Crystal	System	Theory	Remark	Initial-state ΔBE(In 1s) vs. the In mean in the defect-free film [eV]	Defect-induced initial-state shift in the In 1s binding energy of the same atom [eV]
a-In–Ga–Zn–O with cation ratio In:Ga:Zn = 2:1:3	In atom (bonded to 6 O; 3.98 Å from the defect) at an O vacancy (charge +2; the missing O was bonded to 3 In and 1 Ga; nearest metals In at 2.2 Å, In at 2.3 Å, In at 2.5 Å, Ga at 2.6 Å and Ga at 3.1 Å)	r2SCAN	not checked against measurements; a learned potential made the glass; without the cell's charged background, about 0.2 eV higher per unit of positive charge; with the core hole its sign may differ	0.10	-0.03
amorphous In-Ga-Zn oxide (In:Ga:Zn = 2:1:2)	In atom (bonded to 5 O; 2.25 Å from the defect) at an O vacancy (charge +2; the missing O was bonded to 3 In and 1 Zn; nearest metals Zn at 2.0 Å, In at 2.2 Å, In at 2.6 Å, Zn at 2.8 Å and In at 3.2 Å)	r2SCAN	not checked against measurements; a learned potential made the glass; without the cell's charged background, about 0.2 eV higher per unit of positive charge; with the core hole its sign may differ	0.13	-0.34
a-In–Ga–Zn–O with cation ratio In:Ga:Zn = 4:1:1	In atom (bonded to 5 O; 3.45 Å from the defect) at interstitial H (charge -1; as H on metal; nearest metals Ga at 1.6 Å, Zn at 1.8 Å, In at 2.5 Å, Zn at 2.7 Å and Ga at 3.1 Å)	r2SCAN	not checked against measurements; a learned potential made the glass; usually not the lowest form at this charge; includes a lasting rearrangement of the glass; without the cell's charged background, about 0.2 eV higher per unit of positive charge; with the core hole its sign may differ	-0.37	0.04
amorphous InZnO_x (In/Zn = 1/2)	In atom (bonded to 4 O and 1 H; to 5 O without the defect; 2.03 Å from the defect) at an O vacancy holding two H (charge +2; as one H on metal and a hydroxyl; the missing O was bonded to 2 In and 1 Zn; nearest metals Zn at 1.9 Å, In at 2.0 Å, In at 2.0 Å, In at 3.2 Å and Zn at 3.9 Å)	r2SCAN	not checked against measurements; a learned potential made the glass; without the cell's charged background, about 0.2 eV higher per unit of positive charge; with the core hole its sign may differ	0.76	0.74
amorphous In-Ga-Zn oxide (In:Ga:Zn = 3:1:1)	In atom (bonded to 6 O; 3.11 Å from the defect) at interstitial H (charge -1; as a hydroxyl; nearest metals Ga at 2.4 Å, In at 2.5 Å, In at 2.6 Å, Ga at 2.9 Å and In at 3.1 Å)	r2SCAN	not checked against measurements; a learned potential made the glass; it may ionize in a larger cell; metals trap two of the electrons, and in HSE06 such forms are almost never as stable as charge +1; includes a lasting rearrangement of the glass; without the cell's charged background, about 0.2 eV higher per unit of positive charge; with the core hole its sign may differ	0.17	0.23
amorphous In-Ga oxide (In:Ga = 2:1)	In atom (bonded to 6 O; to 5 O without the defect; 3.85 Å from the defect) at an O vacancy (charge 0; the missing O was bonded to 2 In and 2 Ga; nearest metals In at 1.7 Å, Ga at 1.7 Å, In at 2.1 Å, Ga at 2.9 Å and Ga at 3.6 Å)	r2SCAN	not checked against measurements; a learned potential made the glass; includes a lasting rearrangement of the glass; with the core hole its sign may differ	-0.46	-0.30
amorphous In-Ga-Zn oxide (In:Ga:Zn = 1:2:1)	In atom (bonded to 5 O; 3.08 Å from the defect) at an O vacancy holding one H (charge -1; as H on metal; the missing O was bonded to 1 In and 2 Ga; nearest metals Ga at 1.7 Å, Ga at 2.1 Å, Ga at 2.5 Å, In at 3.2 Å and In at 3.4 Å)	r2SCAN	not checked against measurements; a learned potential made the glass; metals trap two of the electrons, and in HSE06 such forms are almost never as stable as charge +1; includes a lasting rearrangement of the glass; without the cell's charged background, about 0.2 eV higher per unit of positive charge; with the core hole its sign may differ	-0.29	-0.08
amorphous In2O3	In atom (with a share of the trapped electrons; neighbours O at 2.07, 2.19 and 2.27 Å; nearest metal In at 3.05 Å; 4.07 Å from the defect) at interstitial H (charge -1; as a hydroxyl; nearest metals In at 2.6 Å, In at 2.7 Å, In at 2.8 Å, In at 2.8 Å and In at 2.9 Å)	r2SCAN	not checked against measurements; a learned potential made the glass; metals trap two of the electrons, and in HSE06 such forms are almost never as stable as charge +1; includes a lasting rearrangement of the glass; without the cell's charged background, about 0.2 eV higher per unit of positive charge; with the core hole its sign may differ	0.46	0.23